{"compound": "Ir4Si3", "space_group": "R-3m", "method": "DFT-r2SCAN", "ΔE_f [eV/atom]": -0.59}
{"compound": "KBeAs", "space_group": "P63/mmc", "method": "r2SCAN+rVV10", "ΔE_f [eV/atom]": -0.54}
{"compound": "RhVO4", "space_group": "P-421m", "system": "NM calculation", "method": "r2SCAN+U", "ΔE_f [eV/atom]": -1.77}
{"compound": "Re2AgB3", "space_group": "P-3m1", "method": "r2SCAN+rVV10", "ΔE_f [eV/atom]": -0.16}
{"compound": "PaZr5N6", "space_group": "C2/m", "method": "DFT-r2SCAN", "ΔE_f [eV/atom]": -1.90}
{"compound": "Ge2Si2OS7", "space_group": "I41/a", "method": "DFT-r2SCAN", "ΔE_f [eV/atom]": -0.81}
{"compound": "MgZn7Pd2O10", "space_group": "P-4m2", "method": "DFT-r2SCAN", "ΔE_f [eV/atom]": -1.52}
{"compound": "CdSb2", "space_group": "Pna21", "method": "r2SCAN+rVV10", "ΔE_f [eV/atom]": -0.02}